First-principles data

| compound | space group | functional | ε_1 at 633 nm | imaginary part of the dielectric function at 633 nm |
|---|---|---|---|---|
| SrNi3Pd4O12 | Im-3 | r²SCAN+U | 7.6 | 12 |